DFT results

Crystal; Case; Theory; Remark; Result
SiH2Br2(a) → SiHBr2(a) + H(a) on the Si-terminated (112) face of the tetragonal polymorph of MoSi2; -; RPBE//rev-vdW-DF2; -; energy of the transition state relative to the gas-phase reactant 0.61 eV
NH3* dissociation to NH2* and H* on the PhEt-covered Mo(110) surface (1.7 PhEt/nm²); 1.75 nm² cell, PhEt: ethylbenzene; rev-vdW-DF2; "this method missed its lab check on clean surfaces' barriers; the search may have missed a lower arrangement of the layer; any barrier to entering the layer is left out"; energy of the transition state relative to the gas-phase reactant -0.16 eV
the reaction RuO3* → RuO2* + O* on Ru(0001) precovered with 9.8 O per nm²; 1.02 nm² cell; rev-vdW-DF2; "this method missed its lab check on clean surfaces' barriers; any barrier to entering the layer is left out"; energy of the transition state relative to the gas-phase reactant -2.83 eV
elementary step SiI2* + * → SiI* + I* on NbSi2(10-12) with Si termination; -; optB88-vdW//rev-vdW-DF2; the same calculation in rev-vdW-DF2 missed its lab check; energy of the transition state relative to the gas-phase reactant -2.26 eV
the reaction Al(CH3)3* → Al(CH3)2* + CH3* on Rh(111) precovered with 7.0 CH3 per nm²; 1.01 nm² cell; RPBE//rev-vdW-DF2; "the saddle has no imaginary mode on a rigid slab; the saddle is mainly another motion than the bond's breaking"; energy of the transition state relative to the gas-phase reactant 2.25 eV
decomposition of chemisorbed or physisorbed AlH2Cl to surface-bound AlH2 and Cl on Al/Ir-terminated IrAl(110); -; RPBE//rev-vdW-DF2; -; energy of the transition state relative to the gas-phase reactant -2.02 eV
reaction N2H4* → 2 NH2* on Ir(111) precovered with 1.9 (MeCp) per nm²; in-plane cell area 1.61 nm²; RPBE//rev-vdW-DF2; any barrier to entering the layer is left out; energy of the transition state relative to the gas-phase reactant 0.18 eV
elementary step RuO4* + * → RuO3* + O* on RuAl(100) with Al termination; -; RPBE//rev-vdW-DF2; the barrier may be too low, as DFT didn't follow the whole path; energy of the transition state relative to the gas-phase reactant -5.51 eV
SiHBr3(a) → SiBr3(a) + H(a) on the Si-terminated (112) face of the tetragonal polymorph of WSi2; -; RPBE//rev-vdW-DF2; -; energy of the transition state relative to the gas-phase reactant 0.77 eV
decomposition of SiCl3N(CH3)2* into N(CH3)2* + SiCl3* on the Si-terminated (021) facet of TiSi2 in the C49 structure (cell axes a < c < b); -; RPBE//rev-vdW-DF2; only an estimate, as no saddle converged; energy of the transition state relative to the gas-phase reactant 2.18 eV
reaction Cu(acac)2* → Cu(CH3C(O)CHC(CH2)O)(acac)* + H* on Al-terminated θ-CuAl2(001) precovered with 2.7 C2H5 per nm²; 1.83 nm² cell, acac: acetylacetonate; optB88-vdW//rev-vdW-DF2; "the same calculation in rev-vdW-DF2 missed its lab check on clean surfaces' barriers; the surface itself rearranges"; "energy of the transition state relative to the gas-phase reactant -4.01 eV; energy of the transition state less that on the clean surface, both relative to the gas -0.21 eV"
acac loss from adsorbed SiCl3OC(CH3)(CHC(CH3)(O)), giving acac* + SiCl3*, on Ni/Si-terminated NiSi(111); acac: acetylacetonate; RPBE//rev-vdW-DF2; only an estimate, as no saddle converged; energy of the transition state relative to the gas-phase reactant 1.04 eV
the reaction cyclo[C(CH2CH3)CH2CH2CH2CH]* → cyclo[C(CH2CH3)CH2CH2CHCH]* + H* on Si-terminated NiSi2(111); -; RPBE//rev-vdW-DF2; -; energy of the transition state relative to the gas-phase reactant 1.12 eV